Computed values

compound  case  theory  remark  result
baddeleyite (ZrO2)  F–Al defect pair (F(i)–Al(Zr)), charge -1, spin 1/2, about C1 symmetry, nucleus: Zr with 7 O at 2.09 to 2.29 Å and 1 F at 2.15 Å, 2.21 Å from the atom with the most spin  PBEsol on HSE06 geometries  this charge is never the stable one  C_Q(⁹¹Zr) -27.1 MHz; Voronoi spin population of the atom -0.010 electrons
Mo(211) surface carrying 16.5 adsorbed bromine atoms per nm², with no termination before adsorption  removal of one surface atom as MoBr5(g), A = 0.97 nm² per surface cell  rev-vdW-DF2//r²SCAN+rVV10  not checked against measurements; a rebuilt layer, which a real surface needn't reach; an upper bound  E_rem, lowest value among the sites found, any ligands sourced from the surface 1.86 eV